First-principles data

| Formula | Symmetry | System | Theory | Remark | Result |
|---|---|---|---|---|---|
| 6H-SiC | P63mc, No. 186 | - | r²SCAN | - | Fröhlich α for holes 0.60; Fröhlich α for electrons 0.47 |
| Zr3O | R32, No. 155 | O 1s core level, reference: IrO2, in space group 136 | r²SCAN | - | electron binding energy with the Fermi level taken as zero 531.72 eV; chemical shift of the core level 1.72 eV; initial-state shift 1.16 eV; core-hole screening contribution to the binding energy shift 0.56 eV |
| Bi2CaBa2 | Cmc21, No. 36 | - | r2SCAN and r2SCAN+rVV10 | signs depend on the cell's orientation | ionic contribution to the Pockels coefficient r23 2.38 pm/V; ionic contribution to the Pockels coefficient r42 1.45 pm/V; ionic contribution to the Pockels coefficient r33 -1.24 pm/V; ionic contribution to the Pockels coefficient r13 1.27 pm/V; ionic contribution to the Pockels coefficient r51 0.27 pm/V |
| Li2PdF6 | P42/mnm | at 300 K | r²SCAN | - | percentage ratio of third-order to harmonic forces under classical thermal sampling 17; four-phonon percentage of the total scattering rate of heat-carrying phonons 15; percentage contribution of tunneling to thermal conductivity 12 |
| MgCa2BaSi2O8 | P-3, No. 147 | holes | r2SCAN + spin-orbit coupling | The holes are so heavy that they may hop rather than move in bands, which the calculation assumes | Seebeck coefficient S at T = 600 K and doping concentration 1e+18 cm⁻³ 838 μV/K; Seebeck coefficient S at T = 600 K and doping concentration 1e+19 cm⁻³ 640 μV/K; Seebeck coefficient S at T = 600 K and doping concentration 1e+20 cm⁻³ 442 μV/K; Seebeck coefficient S at T = 600 K and doping concentration 1e+21 cm⁻³ 244 μV/K |
| Ta3Sb | Pm-3n | electrons | HSE06 + spin-orbit coupling | - | maximum power factor divided by relaxation time at 300 K 3.2 ×10¹⁰ W/(m K² s); maximum power factor divided by relaxation time at 600 K 7.8 ×10¹⁰ W/(m K² s); maximum power factor divided by relaxation time at 900 K 10 ×10¹⁰ W/(m K² s) |
| CuNiHfSi2 | I-4m2, No. 119 | - | PBEsol + spin-orbit coupling | - | unscreened plasma frequency 4.4 eV; square root of the mean-square Fermi velocity 0.61 ×10⁶ m/s; ħω_ln 20 meV; α²F(ω)/ω-weighted RMS phonon energy 27 meV; λ⟨ω²⟩ 140 meV²; phonon energy at which the cumulative electron-phonon coupling λ(ω) reaches half its total 17 meV |
| Sc2BaSb2O | P4/mmm, No. 123 | - | PBEsol + spin-orbit coupling | - | (1/ρ)(dρ/dT) at 300 K 0.39 % per K; specific electrical resistance at 77 K 6.7 μΩ-cm; 300 K resistivity of a 8 nm line along the most conductive of the three axes 50 μΩ-cm; 300 K current-weighted mean free path of conduction electrons 9.6 nm; transport relaxation time τ_tr (Drude model, 300 K) 20 fs; carrier thermal conductivity at 300 K according to the Wiedemann–Franz law 14 W/(m·K) |